Computed values

We ran PBEsol at r2SCAN's lattice on As_C–N_C in cubic diamond (C) (Cs geometry, charge q = +1) and found that its mean separation of the defect's nitrogen atom from 2 neighbouring carbon atoms is 1.439 Å.